First-principles data

Q: What does PBE0-D3(BJ)//ωB97X-D3(BJ) give for the gas-phase ion-pair formation e⁻ + BCl2(PH3) → BCl2⁻ + PH3⁺ + e⁻ (remark: not checked against measurements)?
A: The thermochemical threshold energy at 0 K is 9.58 eV.

Task: estimate the PBE0-D3(BJ)//ωB97X-D3(BJ) result for the gas-phase ion-pair formation e⁻ + YCl2Br → YClBr⁺ + Cl⁻ + e⁻ (remark: not checked against measurements).
Answer: thermochemical threshold energy at 0 K 8.27 eV

Q: What does r2SCAN-D4//ωB97X-D3(BJ) give for the loss of H⁻ from SiHF<sub>2</sub>Br on gas-phase electron attachment to leave neutral SiF<sub>2</sub>Br (remark: not checked against measurements)?
A: The thermochemical threshold energy at 0 K is 3.17 eV.

Task: estimate the CCSD(T)//ωB97X-D3(BJ) result for the gas-phase dissociative ionization e⁻ + SnH2(NMe2) → SnH2⁺ (as loosely held pieces) + NMe2 + 2 e⁻ (remark: not checked against measurements).
Answer: thermochemical threshold energy at 0 K 9.36 eV

Q: What does PBE0-D3(BJ)//ωB97X-D3(BJ) give for the gas-phase dissociative ionization e⁻ + TiCp2 → TiCp + Cp⁺ + 2 e⁻ (remark: not checked against measurements; a ground state's spin is unsure)?
A: The thermochemical threshold energy at 0 K is 12.97 eV.

Task: estimate the ωB97M-V//ωB97X-D3(BJ) result for the electron-impact fragmentation of AsOF gas into the cation AsO⁺ and the atomic anion F⁻ (remark: not checked against measurements).
Answer: thermochemical threshold energy at 0 K 9.84 eV

Q: What does PBE0-D3(BJ)//ωB97X-D3(BJ) give for the gas-phase dissociative electron attachment e⁻ + LaMeCl2 → LaCl2⁻ + CH3 (remark: not checked against measurements)?
A: The thermochemical threshold energy at 0 K is 1.58 eV.

Q: What does ωB97M-V//ωB97X-D3(BJ) give for the gas-phase dissociative electron attachment e⁻ + RuH2Cl2 → RuHCl2 + H⁻ (remark: not checked against measurements)?
A: The thermochemical threshold energy at 0 K is 1.61 eV.

Q: What does CCSD(T)//ωB97X-D3(BJ) give for the gas-phase dissociative electron attachment e⁻ + VO(OMe)2 → V(OMe)2 + O⁻ (remark: not checked against measurements; some of this molecule's thresholds have a large triples correction)?
A: The thermochemical threshold energy at 0 K is 4.88 eV.

Q: What does B2GP-PLYP-D3(BJ)//ωB97X-D3(BJ) give for the gas-phase dissociative electron attachment e⁻ + AlH3(OMe2) → AlH2(OMe2)⁻ (as loosely held pieces) + H (remark: not checked against measurements)?
A: The thermochemical threshold energy at 0 K is 3.36 eV.

Q: What does PBE0-D3(BJ)//ωB97X-D3(BJ) give for the reaction SiHF<sub>2</sub>Br(g) + e⁻ → SiHF<sub>2</sub>⁻(g) + Br(g) (remark: not checked against measurements)?
A: The thermochemical threshold energy at 0 K is 2.53 eV.

Task: estimate the ωB97M-V//ωB97X-D3(BJ) result for the gas-phase dissociative ionization e⁻ + Zr(CH2tBu)Cl3 → Zr(CH2tBu)Cl2 + Cl⁺ + 2 e⁻ (remark: not checked against measurements).
Answer: thermochemical threshold energy at 0 K 18.09 eV

Task: estimate the PBE0-D3(BJ)//ωB97X-D3(BJ) result for the gas-phase dissociative electron attachment e⁻ + CoMe(CO)4 → Co(CO)4 + CH3⁻ (remark: not checked against measurements; the double hybrid and the other functionals disagree).
Answer: thermochemical threshold energy at 0 K 1.63 eV

Q: What does PBE0-D3(BJ)//ωB97X-D3(BJ) give for the gas-phase dissociative electron attachment e⁻ + GeH3(NMe2) → GeH2(NMe2) + H⁻ (remark: not checked against measurements)?
A: The thermochemical threshold energy at 0 K is 2.61 eV.

Q: What does PBE0-D3(BJ)//ωB97X-D3(BJ) give for the gas-phase dissociative electron attachment e⁻ + GaMe(OtBu) → Ga(OtBu) + CH3⁻ (remark: not checked against measurements)?
A: The thermochemical threshold energy at 0 K is 1.02 eV.

Task: estimate the ωB97M-V//ωB97X-D3(BJ) result for electron-impact cracking of RhCl₂Br gas to RhCl₂⁺ + Br + 2e⁻ (remark: not checked against measurements; a ground state's spin is unsure).
Answer: thermochemical threshold energy at 0 K 11.76 eV

Task: estimate the ωB97M-V//ωB97X-D3(BJ) result for the gas-phase dissociative ionization e⁻ + Al(NEt2)3 → Al(NEt2)2 + NEt2⁺ (rearranged) + 2 e⁻ (remark: not checked against measurements).
Answer: thermochemical threshold energy at 0 K 9.18 eV

Task: estimate the r2SCAN-D4//ωB97X-D3(BJ) result for the gas-phase ion-pair formation e⁻ + Mg(tBu)Cl → Mg(tBu)⁺ + Cl⁻ + e⁻ (remark: not checked against measurements).
Answer: thermochemical threshold energy at 0 K 7.44 eV

Q: What does r2SCAN-D4//ωB97X-D3(BJ) give for the gas-phase dissociative ionization e⁻ + ZrCp(NH2)3 → Zr(NH2)3⁺ + Cp + 2 e⁻ (remark: not checked against measurements)?
A: The thermochemical threshold energy at 0 K is 9.63 eV.

Q: What does B2GP-PLYP-D3(BJ)//ωB97X-D3(BJ) give for the gas-phase dissociative ionization e⁻ + Zn(Me-amd) → Zn⁺ + Me-amd + 2 e⁻ (Me-amd: N,N'-dimethylacetamidinato) (remark: not checked against measurements)?
A: The thermochemical threshold energy at 0 K is 10.59 eV.

Task: estimate the ωB97M-V//ωB97X-D3(BJ) result for the gas-phase EI fragmentation MoClBr<sub>3</sub> + e⁻ → [MoClBr<sub>2</sub>]⁺ + Br + 2e⁻ (remark: not checked against measurements).
Answer: thermochemical threshold energy at 0 K 11.55 eV

Task: estimate the B2GP-PLYP-D3(BJ)//ωB97X-D3(BJ) result for the gas-phase dissociative electron attachment e⁻ + Cu(acac)(CO) → Cu(CO)⁻ (as loosely held pieces) + acac (acac: acetylacetonato) (remark: not checked against measurements; a ground state's spin is unsure).
Answer: thermochemical threshold energy at 0 K 4.13 eV

Q: What does ωB97M-V//ωB97X-D3(BJ) give for gas-phase dissociative attachment (e + RhBr(CO)<sub>2</sub> → CO + RhBr(CO)⁻) (remark: not checked against measurements)?
A: The thermochemical threshold energy at 0 K is -1.15 eV.

Task: estimate the PBE0-D3(BJ)//ωB97X-D3(BJ) result for the gas-phase dissociative ionization e⁻ + GeEt4 → GeEt3 + C2H5⁺ + 2 e⁻ (remark: not checked against measurements).
Answer: thermochemical threshold energy at 0 K 11.31 eV

Task: estimate the B2GP-PLYP-D3(BJ)//ωB97X-D3(BJ) result for the gas-phase dissociative ionization e⁻ + TiCp(OMe)3 → Ti(OMe)3 + Cp⁺ + 2 e⁻ (remark: not checked against measurements).
Answer: thermochemical threshold energy at 0 K 11.38 eV

Task: estimate the ωB97M-V//ωB97X-D3(BJ) result for the electron-induced heterolytic cleavage AlCl₂(OH₂) → AlCl(OH₂)⁺ + Cl⁻ in the gas phase (remark: not checked against measurements).
Answer: thermochemical threshold energy at 0 K 7.45 eV

Q: What does PBE0-D3(BJ)//ωB97X-D3(BJ) give for the loss of F⁻ from CF<sub>3</sub>CH<sub>2</sub>CHF<sub>2</sub> on gas-phase electron attachment to leave neutral CF<sub>3</sub>CH<sub>2</sub>CHF (parent molecule: 1,1,1,3,3-pentafluoropropane) (remark: not checked against measurements)?
A: The thermochemical threshold energy at 0 K is 1.72 eV.

Task: estimate the PBE0-D3(BJ)//ωB97X-D3(BJ) result for the gas-phase dissociative electron attachment e⁻ + SiH2=NH → SiH2⁻ + NH (parent molecule: silanimine) (remark: not checked against measurements).
Answer: thermochemical threshold energy at 0 K 3.34 eV

Task: estimate the ωB97M-V//ωB97X-D3(BJ) result for the loss of Cl⁻ from C<sub>2</sub>HCl<sub>3</sub> on gas-phase electron attachment to leave neutral CCl<sub>2</sub>CH (parent molecule: trichloroethylene) (remark: not checked against measurements).
Answer: thermochemical threshold energy at 0 K 0.48 eV

Q: What does ωB97M-V//ωB97X-D3(BJ) give for the reaction CHFI<sub>2</sub>(g) + e⁻ → CFI<sub>2</sub>⁻(g) + H(g) (remark: not checked against measurements)?
A: The thermochemical threshold energy at 0 K is 1.55 eV.

Q: What does r2SCAN-D4//ωB97X-D3(BJ) give for the gas-phase dissociative electron attachment e⁻ + CH2=CHCN → C2H3 + CN⁻ (parent molecule: acrylonitrile) (remark: not checked against measurements)?
A: The thermochemical threshold energy at 0 K is 1.72 eV.

Q: What does r2SCAN-D4//ωB97X-D3(BJ) give for the gas-phase dissociative electron attachment e⁻ + c-C4F8 → c-C4F7⁻ + F (parent molecule: octafluorocyclobutane) (remark: not checked against measurements)?
A: The thermochemical threshold energy at 0 K is 1.74 eV.